Computed values

Q: What does HSE03 give for a sheet of W2S3Te [Pmc21] (1 layer)?
A: The theoretical minimum direct band gap is 1.983 eV.